Simulation summary

MoCl5 adsorbed on the bare (0001) facet of Ru, molecularly adsorbed at 0.99 per nm² by rev-vdW-DF2 => d_min(Mo_ads-Ru_surf) 2.46 Å